| Formula | Symmetry | Case | Theory | Remark | Result |
|---|---|---|---|---|---|
| Na2AgSb | Cmcm | holes | r²SCAN+SOC | The undoped crystal's own electrons and holes change the coefficient by 10 μV/K or more up to 10¹⁸ per cm³ at 900 K, and the second set's often at heavier doping and lower temperature too. Those values hang on the gap, and on giving electrons and holes the same relaxation time. r2SCAN usually makes a gap too narrow. HSE06 gives these bands a gap of 0.99 eV | S (300 K, doping 1e+18 cm⁻³) 443 μV/K; S (300 K, doping 1e+19 cm⁻³) 256 μV/K; S (300 K, doping 1e+20 cm⁻³) 130 μV/K; S (300 K, doping 1e+21 cm⁻³) 63 μV/K |
| monoclinic TeS2O8 | C2/m | electrons as charge carriers | HSE06+SOC | - | S (900 K, doping 1e+18 cm⁻³) -662 μV/K; S (900 K, doping 1e+19 cm⁻³) -464 μV/K; S (900 K, doping 1e+20 cm⁻³) -271 μV/K; S (900 K, doping 1e+21 cm⁻³) -107 μV/K |